Calculated properties

r²SCAN run on ordered Sr2NBr0.8Cl0.2 [R-3m] finished: conduction-band effective mass parallel to the ab plane = 0.56 m_e, electron effective mass along [001] = 0.90 m_e
r²SCAN+rVV10 run on YOI [P4/nmm] finished: conduction-band effective mass parallel to the ab plane = 2.4 m_e, electron effective mass along [001] = 1.1 m_e